Computed values

crystal	case	method	number of vacant S sites left	number of vacant W sites left	number of atoms left out of place (interstitial, shifted or on another element's site)	number of atoms that took a like atom's site	final distance of the struck atom from its site [Å]
WS2	recoiling W atom, 2H polytype, bonded to 6 S, 150-atom cell at 0 K, at r2SCAN+rVV10's lattice, kicked along [-1 0.52 0.48 0.11], 36° from pointing at a bonded neighbour, on a line that passes 0.9 Å from the W atom 3.0 Å ahead, one trajectory after a recoil of 35.7 eV	r²SCAN molecular dynamics	0.00	1	1	0.00	2.3